VGe2 in I4/mmm, +3.6% shear strain between [001] and [110]; PET-MAD-S 1.6 (machine-learned potential); energy relative to the unstrained structure 9.164 meV/atom; τ 5.623 GPa
GaAl3N3P in No. 8, (010) biaxial strain, ε = -3%; PET-MAD-S 1.6 (machine-learned potential); energy relative to the unstrained structure 22.26 meV/atom; average of the two in-plane principal stresses (tension taken as positive) -9.312 GPa
ceria (CeO2), +0.8% strain applied along the [110] axis; DFT (r2SCAN); energy relative to the unstrained structure 0.365 meV/atom; uniaxial stress (tension positive) 1.367 GPa
Mg3N2 in R-3c, +0.5% uniaxial strain along [0001]; PET-MAD-S 1.6+D3(BJ) (machine-learned potential); energy relative to the unstrained structure 0.164 meV/atom; uniaxial stress (tension positive) 0.910 GPa
BC8 Si, +3.6% [001]/[110] shear strain; DFT (LDA); energy relative to the unstrained structure 4.788 meV/atom; τ 2.355 GPa
TaNbAs4 in Cm, -1.5% uniaxial strain along [001]; HISS+SOC; energy relative to the unstrained structure 3.606 meV/atom; uniaxial stress (tension positive) -4.386 GPa
ordered CdS0.25Se0.5Te0.25 in No. 160, (10-10) biaxial strain, ε = -1%; DFT (PBEsol); energy relative to the unstrained structure 1.228 meV/atom; average of the two in-plane principal stresses (tension taken as positive) -0.698 GPa
scheelite LuNbO4 in No. 88, (001) biaxial strain, ε = +0.5%; DFT (r2SCAN); energy relative to the unstrained structure 0.690 meV/atom; average of the two in-plane principal stresses (tension taken as positive) 1.838 GPa
Mg2Pb3 in No. 166, +2.4% [0001]/[11-20] shear strain; EAM (force field) (remark: doubtful: it relaxed to a cell whose proportions differ from the given one's by over 8%); energy relative to the unstrained structure 0.573 meV/atom; τ 0.282 GPa
ZnGa2STe2Se in P1, -1.6% biaxial strain in the (100) plane; DFT (PBEsol); energy relative to the unstrained structure 3.086 meV/atom; average of the two in-plane principal stresses (tension taken as positive) -1.215 GPa
RbTlCuAuI4 in No. 5, +1% strain applied along the [100] axis; r2SCAN+D3(BJ); energy relative to the unstrained structure 0.313 meV/atom; uniaxial stress (tension positive) 0.258 GPa
KAgO2 in No. 15, (001) biaxial strain, ε = +0.5%; DFT (r2SCAN); energy relative to the unstrained structure 0.158 meV/atom; average of the two in-plane principal stresses (tension taken as positive) 0.253 GPa